DFT results

Calculations on the WZ gallium arsenide(10-10) surface (10.3 Å thick film) with DFT (PBEsol) yield an E_surf of 0.61 J/m^2. In experiments on GaAs (zinc-blende, F-43m), the surface energy is 0.86 J/m² ((110) face). With DFT (PBEsol), we obtain for the molybdenum mononitride(11-20) surface (P63/mmc) (4.2 Å thick film) a mean distance to the closest neighbouring atom of 2.055 Å, a separation of the film's two opposite outermost atomic planes of 2.702 Å and a smallest interatomic separation of 2.030 Å.